1. tetragonal HfTaMn2 (110) surface (P4/mmm, tetragonal), 4.3 Å film: hybrid DFT (HSE06) total magnetic moment per atom 1.1 μB per atom
2. Pt2Cu (I4/mmm), (001) surface, 11.2 Å film: HSE12 density of states within about 0.2 eV of the Fermi energy 0.570 states/eV per atom